Calculations on Cd7ZnSe8 (space group P3m1) with r2SCAN meta-GGA yield an average electron effective mass of 0.10 m_e.

With vdW-DF, we obtain for monoclinic Mg6CdZnO8 (space group C2/m) (uniaxial [100] strain of +1.5%) an average electron effective mass of 0.33 m_e.

Calculations on trigonal In3GaAl2N6 (space group P3m1) (ε = -3% along [0001], all other strain components zero) with DFT (PBEsol) yield an average electron effective mass of 0.12 m_e.

With GFN1-xTB (tight binding), we obtain for W2Mo2S3Se5 (space group P3m1) (-2% biaxial strain in the (0001) plane) an average electron effective mass of 0.94 m_e.

With DFT-LDA, we obtain for tetragonal indium sulfide (under biaxial strain of -1% in the (001) plane) an average electron effective mass of 0.15 m_e.

Calculations on rhombohedral InGaS2 (space group R3m) with PBE+D3(BJ) yield an average electron effective mass of 0.16 m_e.

With vdW-DF, we obtain for rhombohedral Mg2CaHgO4 (space group R3m) (P = 10 GPa) an average electron effective mass of 0.43 m_e.

With revPBE, we obtain for monoclinic Mg2Sc2AlGaO8 (space group Pm) an average electron effective mass of 0.47 m_e.